Within HSE06, the Zn4S3Te(11-20) surface (R3m) (5.9 Å slab) is found to have a surface energy per unit area of 0.35 J m⁻².
Within r²SCAN, Hf2Cu2GeSiSb2 (P-4m2) is found to have a DOS near E_F (about ±0.4 eV) of 0.223 states/eV per atom.
Within r2SCAN+D3(BJ), Sn substituting for S in SO3 (P21/c) (1 in 8) is found to have a M_tot per cell of 2 μ_B and a maximum atom-resolved spin moment of 0.850 μ_B.
Within LDA, the (101) surface of V8Sn (I4/mmm) (11.5 Å film) is found to have an electron work function of 3.49 eV.
Within BLYP, Cu replacing Au (Cu_Au) in Mg3Au (P6_3cm) (substituted fraction x = 1/6) is found to have a DOS near E_F (about ±0.4 eV) of 0.314 states/eV per atom.
Within r2SCAN+rVV10, 1T-TiSe2 (P-3m1) is found to have a cell parameter a of 3.542 angstrom and a c of 6.084 angstrom. Experimentally, it has a = 3.528, c = 6.003 Å.
Ti replacing Hf (Ti_Hf) in HfNbZn2 (P4/mmm) (substituted fraction x = 1/8) was studied in HSE03, where its DOS near E_F (about ±0.4 eV) equals 0.477 states/eV per atom.
Within WC, P replacing S (P_S) in FeSeS (P2_1/c) (substituted fraction x = 1/8) (remark: doubtful: it includes the strain energy of another functional's geometry) is found to have a ΔE_sub of 0.33 eV.
CdPbHg2Zn2S6 (P1) was studied in r²SCAN, where its electron effective mass equals 0.47 m_0.
TlGaO2 (C2/m) was studied in HSE06, where its calculated largest gap near E_F equals 3.099 eV and its calculated electronic gap between occupied and empty levels equals 3.099 eV.
Within HSEsol, NaLuSe2 (R-3m) is found to have a calculated E_g of 2.71 eV.
A neutral interstitial H atom (H_i) in seligmannite (CuPbAsS3) (24-atom cell, chemical potentials of the pure elements) was studied in r2SCAN+rVV10 (remark: doubtful: it includes the strain energy of another functional's geometry), where its formation energy equals 0.78 eV.
Ag2ClI (I-42d) was studied in GFN1-xTB (tight binding), where its elastic constant C33 equals 48.26 GPa, its elastic constant C44 equals 10.69 GPa, its largest normal-mode wavenumber at the simulation cell's Brillouin-zone center equals 201.6 1/cm, its VRH Poisson's ratio equals 0.415, its longitudinal wave velocity of the polycrystalline aggregate equals 3.153 km/s and its polycrystalline transverse sound velocity equals 1.201 km/s.
Within HSE06, H replacing O (H_O) in Be2BO3F (R-3c) (substituted fraction x = 1/18) is found to have a calculated largest gap near E_F of 3.750 eV, a calculated electronic gap between occupied and empty levels of 2.328 eV, a M_tot per cell of 1 μ_B and a maximum atom-resolved spin moment of 0.040 μ_B.
BaGa2Al4 (Cmmm) was studied in GGA-PBEsol, where its minimum optical phonon frequency ω_min at the Γ point (imaginary modes negative) equals 28.22 1/cm.
Within GGA-PBEsol, an isolated sheet of Bi2Sb2SeSTe4 is found to have a formation energy from the elements of -0.21 eV/atom.